Calculated properties

Task: estimate the HSE06 result for the (100) surface of Pd3Se [I-4] (12.6 Å film) (remark: doubtful: the cells may differ in a second way, such as a distortion that only some of them made, so their differences needn't come from the stated change).
Answer: density of states within about 0.2 eV of the Fermi level 0.451 states/eV per atom

Task: estimate the r²SCAN result for a (110)-oriented MnP-type PdGe surface (7.6 Å thick).
Answer: work function 4.50 eV

Task: estimate the r²SCAN result for CaPdAuAg [I-4m2].
Answer: computed band gap 0.00 eV

Q: What does HSE06 give for Au4Ag7Sb [C2/m]?
A: The density of states within about 0.4 eV of the Fermi level is 0.216 states/eV per atom.

Task: estimate the r²SCAN result for Ir incorporated on the Rh sublattice in LiRhF6 [R-3] (1 out of 4) (remark: doubtful: the cells may differ in a second way, such as a distortion that only some of them made, so their differences needn't come from the stated change).
Answer: density of states within about 0.4 eV of the Fermi level 0.423 states/eV per atom

Q: What does r²SCAN give for SiS2 [P21/c]?
A: The hole mass (harmonic mean over directions) is 1.510 m_e.

Q: What does PBEsol give for Al4PAsSb2 [P3m1]?
A: The formation energy is -0.25 eV per atom.

Q: What does HISS give for a (110)-oriented Ir3PtGa4 surface [P4/mmm] (10.3 Å thick)?
A: The work function is 5.16 eV.